Calculated properties

Within vdW-DF-cx, WMoN2Cl2 (space group P-6m2, hexagonal) is found to have a formation energy of -0.3 eV per atom.
Within LDA, MoSeTe (space group P3m1, trigonal) (P3m1 order with 14% unlike pairs) is found to have a formation energy of -0.4 eV per atom.
Within GGA-PBEsol, Sn3Ge2Si (space group Cm, monoclinic) is found to have a formation energy of 0.1 eV per atom.
AgSr2CBr (space group P4/mmm, tetragonal) was studied in GGA-PBEsol (remark: doubtful: it includes the strain energy of another functional's geometry), where its formation energy equals -0.4 eV per atom.
ordered PdSe1.5S0.5 (space group P2_1, monoclinic) was studied in r²SCAN (remark: doubtful: it includes the strain energy of another functional's geometry), where its formation energy equals -0.3 eV per atom.
Mn2PtPd (space group P4/mmm, tetragonal) was studied in LDA (remark: not the ground state; doubtful: it includes the strain energy of another functional's geometry), where its formation energy equals 0.1 eV per atom.
Within rev-vdW-DF2, ordered PbSe0.75Te0.25 (space group P4mm, tetragonal) is found to have a formation energy of -0.5 eV per atom.
Within GGA-PBE, HfZrGe2 (space group Pmmn) is found to have a formation energy of -0.5 eV per atom.